r2SCAN molecular dynamics gives the recoil ejection of SiH3 from the surface of Si(111), with one H on each top Si atom, then modified (added H: 5.2 per nm²) (recoil: 3.931 eV to whole SiH3, direction: outward normal, surface attachment: 1 Si-Si bond, depth of group's Si below highest atom: 0.55 Å, cell: 1.15 nm², temperature: 0 K, one trajectory) a SiH3 kinetic energy perpendicular to the surface at 10.56 fs of 3.25 eV, a SiH3 kinetic energy perpendicular to the surface at 23.3 fs of 2.19 eV, a SiH3 kinetic energy perpendicular to the surface at 38.7 fs of 1.31 eV, a SiH3 kinetic energy perpendicular to the surface at 58.5 fs of 0.69 eV and a SiH3 kinetic energy perpendicular to the surface at 87.1 fs of 0.37 eV.